First-principles data

cubic indium(III) nitride, neutral vacant In site (VIn), 32-atom cell | r2SCAN | calculated gap between filled and empty levels 0.000 eV
Bi₃Te₂S [P3̄m1, #164] | HSE06 | calculated gap between filled and empty levels 0.084 eV
TiSn3S6Se2 [Cm] | PBE | calculated gap between filled and empty levels 0.189 eV
indium monotelluride [I4/mcm, #140], Br replacing Te (BrTe), 1 in 16 | optB88-vdW | calculated gap between filled and empty levels 0.000 eV
In3Ga2PAs4 [Cm], neutral In vacancy (next to 3 As and 1 P), 30-atom cell | SCAN | calculated gap between filled and empty levels 0.000 eV
gamma-InSe [R3m], under -0.5% of biaxial strain in the (0001) plane | LDA | calculated gap between filled and empty levels 0.177 eV
ordered SnS₀.₇₅Se₁.₂₅ [Pm, #6], Bi replacing S (BiS) (site 1 of 3), 1 in 6 | r²SCAN+D3(BJ) | calculated gap between filled and empty levels 0.000 eV
ordered Zr₀.₅Ti₀.₅S₂ [P3̄m1, #164] | PBE+D3(BJ) | calculated gap between filled and empty levels 0.067 eV